Computed values

Compound & Space group & Functional & Result \\
\hline
Gd2 O7 Zr2 & C2/m & DFT (r2SCAN) & electrons per atom (filled shells, Gd 5d) 1.2; band centre from the valence band top (filled shells, Gd 5d) -2.09 eV; electrons per atom (filled shells, Gd 4f) 7.1; band centre from the valence band top (filled shells, Gd 4f) -1.81 eV; electrons per atom (filled shells, Zr 4d) 1.8; band centre from the valence band top (filled shells, Zr 4d) -2.33 eV \\
La4In2O & I4/mmm & DFT (r2SCAN) & electrons per atom (filled shells, La 5d) 1.8; band centre from the Fermi level (filled shells, La 5d) -1.77 eV; electrons per atom (filled shells, La 4f) 0.1; band centre from the Fermi level (filled shells, La 4f) -1.87 eV; electrons per atom (filled shells, In 5s) 1.2; band centre from the Fermi level (filled shells, In 5s) -5.17 eV \\
As1 O7 Sc3 & C2221 & DFT (r2SCAN) & electrons per atom (filled shells, O 2p) 5.0; band centre from the valence band top (filled shells, O 2p) -2.56 eV \\
Cl2 F1 In1 Mn1 & P4/mmm & r2SCAN+U & electrons per atom (filled shells, Cl 3p) 5.5; band centre from the valence band top (filled shells, Cl 3p) -3.30 eV; electrons per atom (filled shells, F 2p) 5.7; band centre from the valence band top (filled shells, F 2p) -4.57 eV \\
Al1 Sn1 Y1 & Cmcm & DFT (r2SCAN) & electrons per atom (filled shells, Sn 5p) 2.9; band centre from the Fermi level (filled shells, Sn 5p) -2.81 eV \\
C11H10Br2O2 & P-1 & r2SCAN+rVV10 & electrons per atom (filled shells, C 2p) 2.7; band centre from the valence band top (filled shells, C 2p) -4.51 eV; electrons per atom (filled shells, H 1s) 0.7; band centre from the valence band top (filled shells, H 1s) -4.97 eV; electrons per atom (filled shells, O 2p) 4.5; band centre from the valence band top (filled shells, O 2p) -3.69 eV \\
Bi1 Mg2 Pd9 & P4/mmm & DFT (r2SCAN) & electrons per atom (filled shells, Pd 4d) 9.4; band centre from the Fermi level (filled shells, Pd 4d) -2.54 eV; electrons per atom (filled shells, Bi 6s) 1.8; band centre from the Fermi level (filled shells, Bi 6s) -11.00 eV; electrons per atom (filled shells, Bi 6p) 2.9; band centre from the Fermi level (filled shells, Bi 6p) -4.54 eV \\
Ga3Ge & Pm-3m & DFT (r2SCAN) & electrons per atom (filled shells, Ga 4s) 1.3; band centre from the Fermi level (filled shells, Ga 4s) -5.08 eV; electrons per atom (filled shells, Ga 4p) 1.7; band centre from the Fermi level (filled shells, Ga 4p) -4.76 eV; electrons per atom (filled shells, Ge 4s) 1.6; band centre from the Fermi level (filled shells, Ge 4s) -7.44 eV \\
Cu5 La12 Sn1 & Immm & DFT (r2SCAN) & electrons per atom (filled shells, La 5d) 2.3; band centre from the Fermi level (filled shells, La 5d) -1.31 eV; electrons per atom (filled shells, La 4f) 0.1; band centre from the Fermi level (filled shells, La 4f) -1.14 eV; electrons per atom (filled shells, Cu 3d) 9.6; band centre from the Fermi level (filled shells, Cu 3d) -3.31 eV \\
Al1 Cu1 S1 Se1 & Cc & DFT (r2SCAN) & electrons per atom (filled shells, Cu 3d) 9.8; band centre from the valence band top (filled shells, Cu 3d) -1.60 eV; electrons per atom (filled shells, Al 3p) 1.6; electrons per atom (filled shells, Se 4p) 4.8; band centre from the valence band top (filled shells, Se 4p) -3.70 eV; electrons per atom (filled shells, S 3p) 4.8 \\
Ge1 La1 Sn1 & Cmcm & DFT (r2SCAN) & electrons per atom (filled shells, La 5d) 2.1; band centre from the Fermi level (filled shells, La 5d) -2.24 eV; electrons per atom (filled shells, La 4f) 0.2; band centre from the Fermi level (filled shells, La 4f) -1.56 eV; electrons per atom (filled shells, Sn 5s) 1.5; band centre from the Fermi level (filled shells, Sn 5s) -6.90 eV \\
La2ZnMoO6 & P-1 & r2SCAN+U & electrons per atom (filled shells, La 5d) 1.2; band centre from the valence band top (filled shells, La 5d) -4.02 eV; electrons per atom (filled shells, La 4f) 0.2; band centre from the valence band top (filled shells, La 4f) -3.10 eV; electrons per atom (filled shells, Zn 3d) 9.9; band centre from the valence band top (filled shells, Zn 3d) -5.49 eV \\